Calculated properties

formula	symmetry	method	remark	ΔHf [eV/atom]
GeBiInSe4	I-4m2, #119	r²SCAN	doubtful: it includes the strain energy of another functional's geometry	-0.30